| Formula | Symmetry | System | Functional | Remark | Result |
|---|---|---|---|---|---|
| oxygen vacancy in an orthorhombic Hf0.5Zr0.5O2 capacitor with TiN(111) electrodes and 5.6 additional oxygen atoms per nm² | - | interface 1, 3.9 Å between the site and the outermost electrode plane, in o-phase Hf0.5Zr0.5O2, nearest neighbours 2 Hf and 1 Zr, 6.3·10¹³ cm⁻² | hybrid DFT (HSE06) | one site in one model; includes a false magnetism of the electrode; not checked against measurements | formation energy at the Fermi energy of the electrode, using the O2 molecule as the chemical potential reference 5.87 eV; ΔE(O at this site → O interstitial inside the metal electrode), negative if downhill 6.95 eV; oxygen scavenging energy of this site, with the O filling an existing N vacancy of the electrode (negative = favorable) 1.42 eV; ΔE for O transfer from this site to the nearest interface (negative = exothermic) 1.47 eV |
| low-density amorphous InGaZnO4 (mass density 5.24 g/cm³) containing an O_i defect | - | peroxide site, bond lengths at q = 0: O–In 2.18 and 2.21 Å on one end, O–Ga 1.96 Å and O–In 2.22 Å on the other | HSE06 (relaxed in HSE06) | a learned potential made the glass; not checked against measurements, and a related check on crystals missed; one site in one model | (−2/0) thermodynamic transition level above the valence band edge 1.25 eV |
| diamond-cubic Ge | Fd-3m | interstitial Li, charge +1, no free-carrier scattering, 1e20 defects/cm³ | r²SCAN + T-matrix and Boltzmann transport | this method missed its lab check on dopants that give free carriers | average phonon-defect scattering rate at 0.5 THz 0.0012 ns⁻¹; average phonon-defect scattering rate at 1 THz 0.026 ns⁻¹; average phonon-defect scattering rate at 1.5 THz 0.21 ns⁻¹; average phonon-defect scattering rate at 2 THz 3.6 ns⁻¹; average phonon-defect scattering rate at 3 THz 17 ns⁻¹; average phonon-defect scattering rate at 4 THz 15 ns⁻¹ |
| O-vacancy defect near the interface between HfO2 and Si(001) | - | 3.2 Å into the amorphous HfO2 from interface 2, the lower (001) face of Si against HfO2, at a site bonded to 3 Hf, Fermi level at the VBM of Si, against O2 molecules | hybrid DFT (HSE06) | one site in one model; not converged with the cell's size; a lower structure may be missing; not checked against measurements | ΔHf (q = +2) 5.28 eV |